Computed values

a-In–Ga–Zn–O with cation ratio In:Ga:Zn = 5:1:3, O atom (bonded to 3 In and 1 Ga at 1.86 to 2.44 Å), melt-quench model no. 2, without defects by r2SCAN with semicore states (remark: such values missed their lab check; a learned potential made the glass; the sign means little, as η is near 1) -> quadrupole coupling C_Q of ¹⁷O 3.04 MHz
4H-SiC in P63mc, Ga on Si's site next to interstitial C, 4H polytype, charge +1, Cs symmetry, atom: the defect's C, with 1 C, 1 Si and 1 Ga as neighbours by r2SCAN -> single-atom (Einstein) wavenumber (stiffest axis, with all other atoms held) 1365 cm-1, single-atom (Einstein) wavenumber (middle axis, with all other atoms held) 573 cm-1, single-atom (Einstein) wavenumber (softest axis, with all other atoms held) 396 cm-1